Simulation summary

cubic Cu6NbO8 (Fm-3m, no. 225), neutral oxygen vacancy, 30-atom simulation cell, with respect to the elemental phases by MACE-MPA-0 (machine-learned potential) -> energy of formation 1.79 eV
AuHf (P4/nmm), neutral H interstitial, 32-atom cell, from the pure elements by MACE-MPA-0 (machine-learned potential) -> energy of formation -0.66 eV
monoclinic HfMoSb4 (Cm, no. 8), neutral interstitial antimony, 48-atom simulation cell, with respect to the elemental phases by r2SCAN-L (remark: doubtful: it includes the strain energy of another functional's geometry) -> energy of formation 4.17 eV
tetragonal Nb2VW (P4/mmm, no. 123), neutral vanadium-on-niobium antisite, 32-atom simulation cell, with respect to the elemental phases by SevenNet-0 (machine-learned potential) (remark: not the ground state) -> energy of formation 0.13 eV
tetragonal Pb4SeSnTe4 (I4mm, no. 107), neutral lead vacancy (site 4 of 4), 30-atom simulation cell, with respect to the elemental phases by r2SCAN+rVV10 (remark: doubtful: it includes the strain energy of another functional's geometry) -> energy of formation 2.12 eV
La2ZrRh4Sb3 (P-4m2), neutral Zr-on-Rh antisite (site 3 of 3), 30-atom cell, from the pure elements by r2SCAN+SOC (remark: doubtful: it includes the strain energy of another functional's geometry) -> energy of formation 3.37 eV
monoclinic AlAsGa5Sb5 (Pm, no. 6), neutral interstitial fluorine atom, 24-atom simulation cell, with respect to the elemental phases by hybrid DFT (HSE06) (remark: doubtful: it includes the strain energy of another functional's geometry) -> energy of formation -1.98 eV
triclinic Al3Ba2 (P-1, no. 2), neutral aluminum vacancy (site 2 of 2), 30-atom host supercell, Ba-rich regime by DFT (PBEsol) -> energy of formation 0.41 eV